Computed values

formula & case & theory & remark & Rh 3d5/2 binding energy (referenced to the Fermi level, calibrated to one measured line) [eV] & E$_B$(Rh 3d5/2) − E$_B$(substrate Rh 3d5/2) [eV] \\
\hline
clean Rh(111) & surface Rh atom (bonded to 9 Rh, and to S of the adsorbate; 0.1 Å above the adsorbate-free surface's top heavy atom; one of 2 alike) beside intact adsorbed MeSH, coverage 1.01 per nm² & PBEsol ΔSCF on r2SCAN+rVV10 geometries & its lab check passed, but had no case like this; at best metastable, as a reacted form is lower & 307.08 & -0.14 \\